Compound  Space group  Case  Functional  ¹⁴N HFC principal value A_ii (lowest in magnitude) [MHz]  Intermediate-magnitude principal value of the ¹⁴N hyperfine tensor [MHz]  Largest-magnitude principal value of the ¹⁴N hyperfine tensor [MHz]  Core spin-polarisation contribution to the ¹⁴N Fermi contact term [MHz]
wurtzite GaN  P6_3mc, No. 186  Cd_Ga–P_N complex, charge 0, spin 1/2, about Cs symmetry, nucleus: N with 4 Ga at 1.94 to 1.96 Å, 3.17 Å from the atom with the most spin, mean of 2 alike  HSE06 hybrid DFT  3.79  3.80  11.3  -2.47
wurtzite AlN  P63mc  Si on Al's site next to Ti on Al's site, charge -1, spin 3/2, about C1 symmetry, nucleus: N with 4 Al at 1.85 to 1.91 Å, 3.51 Å from the atom with the most spin  HSE06 hybrid DFT  14.2  14.3  17.0  -0.58
hexagonal BN  -  N_B–Va_B complex, at the measured lattice, charge -2, spin 1/2, about C1 symmetry, nucleus: N with 1 N at 1.29 Å and 1 B at 1.43 Å, 1.29 Å from the atom with the most spin  HSE06 hybrid DFT  -8.25  -9.06  36.6  -13.7